LAK on r2SCAN geometries predicts that a Zn atom (bonded to 5 O; to 4 O without the defect; 3.81 Å from the defect) at an O vacancy holding one H (charge +1; as H on metal; the missing O was bonded to 1 In and 2 Zn; nearest metals Zn at 1.8 Å, In at 2.0 Å, Zn at 2.6 Å, Zn at 3.4 Å and Zn at 3.4 Å) in In-Ga-Zn oxide (amorphous, 2:1:3 metal atomic ratio) (remark: such values missed their lab check; a learned potential made the glass) has a ⁶⁷Zn quadrupolar coupling constant C_Q of 21.8 MHz. RPBE//rev-vdW-DF2 gives the reaction Ni(acac)2* → Ni(acac)* + acac* on Al/Ni-terminated NiAl(110) precovered with 7.3 CH3 per nm² (1.64 nm² cell, acac: acetylacetonate) (remark: the layer rearranges into a higher form than its reference, and a lower one may exist; getting through the layer probably has a higher barrier; DFT didn't follow the whole path; it binds differently on the clean surface; the clean surface's value is doubtful) a TS energy shift, covered minus clean surface, gas-referenced of 2.08 eV. ωB97M-V/SMD//B3LYP-D4 predicts that the oxidation of the Si-H bond in the SiGe cluster model SiH(GeH3)(OH)-H by aqueous peracetic acid (microsolvated by 3 additional H2O, c(etchant) = 1 mol/L, oxidation in multiple steps) (remark: this method missed its lab check) has a ΔE‡_elec(gas) contribution to ΔG‡ (25 °C) of 43.5 kJ/mol, an implicit-solvent correction to the activation free energy at 25 °C of 3.8 kJ/mol, a ZPE part of the Gibbs barrier (25 °C) of 3.7 kJ/mol, a ΔH_therm contribution to ΔG‡(25 °C) of -1.9 kJ/mol and a −TΔ‡S (25 °C) of 56.8 kJ/mol. r2SCAN+rVV10 on rev-vdW-DF2 geometries predicts that an ordered monolayer of the carboxylic acid C7HF5O2 (R-COOH → RCOO* + H*, R = pentafluorophenyl, H* on a surface anion) on bare monoclinic HfO2(001) substrate (remark: not checked against measurements; the surface may rebuild to a lower form; a small difference, which magnifies errors; at one density or more, includes a rearrangement of the surface; at one density or more, the reference surface relaxed to a lower form) has an energy change per molecule added on taking the packing density from 1.90 to 2.53 per nm² (negative if energy is released) of -3.7 eV.